Calculated properties

Q: What does r2SCAN+rVV10 give for monoclinic Ba4Ga2O7 in P2_1/c?
A: The magnetization M is 0.00 μB/atom.

Q: What does r²SCAN give for the orthorhombic Rh2CuZn3(131) surface in Cmmm?
A: The surface energy is 1.72 J m-2.